formula & space group & theory & formation energy [eV per atom] & expt. \\
\hline
BaAgI$_3$ (barium silver iodide) & C2/m, No. 12 & r2SCAN+rVV10 & -1.32 & - \\
ScAu$_4$In intermetallic & Cmmm, No. 65 & r²SCAN & -0.54 & - \\
Rb$_5$Pu$_3$O$_{12}$ (rubidium plutonium oxide) & P-62m, No. 189 & r²SCAN & -2.43 & - \\
Tl3PuBr8 & C222 & r2SCAN+rVV10 & -1.09 & - \\
ScRh6Ga5 & Cmmm & r²SCAN & -0.84 & - \\
HfNb2Cr8Al & R3m & r²SCAN & 0.12 & - \\
NdAuPb intermetallic & P6$_3$/mmc, No. 194 & r²SCAN & -0.70 & - \\
Sr3Mg2Au3Sn & Amm2 & r²SCAN & -0.68 & - \\
KSb2O4(PO4) & C2/c & r²SCAN & -1.93 & - \\
ScVCu$_4$Al$_2$ intermetallic & I4$_1$/amd, No. 141 & r²SCAN & -0.27 & - \\
cubic IrRb₂Cl₆ & #225 & r2SCAN+rVV10 & -1.52 & formation enthalpy -290.9 kcal/mol, or -1.402 eV/atom (298 K) \\
Ba$_4$SmRu$_3$O$_{12}$ (barium samarium ruthenium oxide) & Cm, No. 8 & r²SCAN & -2.37 & - \\